First-principles data

formula, symmetry, system, observed, functional, result
Hf5CN4, I4/m, -, -, DFT-PBE, lattice parameter along the a axis 7.210 angstrom; lattice constant c 4.556 angstrom; ρ_calc 13.47 g cm⁻³; ⟨dNN⟩ 2.263 angstrom; shortest interatomic contact 2.256 angstrom
c-BN, -, "zinc dopant on a boron site, x_Zn = 3.7%", -, DFT-PBE, lattice parameter along the a axis 3.662 angstrom; mean dopant-site bond length (CN = 4) 1.823 angstrom; relative change in volume per atom 3.116 %
orthorhombic Ge2IrPt, "Pmc21, No. 26", -, -, DFT-PBE, lattice parameter along the a axis 3.718 angstrom; unit-cell edge length b 6.273 angstrom; lattice constant c 5.601 angstrom; ρ_calc 13.54 g cm⁻³; ⟨dNN⟩ 2.490 angstrom; shortest interatomic contact 2.489 angstrom
hexagonal Co5Pd, "P-6m2, No. 187", "iron dopant on a cobalt site (site 3 of 3), x_Fe = 5%", -, DFT-PBE, lattice parameter along the a axis 2.572 angstrom; lattice constant c 12.34 angstrom; mean dopant-site bond length (CN = 12) 2.576 angstrom; relative change in volume per atom 0.454 %
trigonal Al2Ga2SSe3, "P3m1, No. 156", "chlorine dopant on a sulfur site (site 1 of 2), x_Cl = 25%", -, PBE+D3(BJ), lattice parameter along the a axis 3.700 angstrom; lattice constant c 31.88 angstrom; mean dopant-site bond length (CN = 3) 2.668 angstrom; relative change in volume per atom -0.308 %
rhombohedral CdPbSSe, "R3m, No. 160", -, -, DFT-PBEsol, lattice parameter along the a axis 4.076 angstrom; lattice constant c 19.92 angstrom; ρ_calc 7.486 g cm⁻³; ⟨dNN⟩ 2.815 angstrom; shortest interatomic contact 2.732 angstrom
PdTeSe, P3m1, "Cl substituting for Se, 1 in 9", -, DFT (LDA), lattice parameter along the a axis 3.873 angstrom; lattice constant c 4.866 angstrom; mean dopant-site bond length (CN = 3) 2.588 angstrom; relative change in volume per atom 0.446 %
monoclinic Br3Sb, "C2/m, No. 12", -, Br3Sb (phase not stated): density 4.35 g/cm³ (298 K), PBE+D3(BJ), lattice parameter along the a axis 6.980 angstrom; unit-cell edge length b 12.10 angstrom; lattice constant c 6.806 angstrom; ρ_calc 4.437 g cm⁻³; ⟨dNN⟩ 2.823 angstrom; conventional unit cell angle β 109.7 °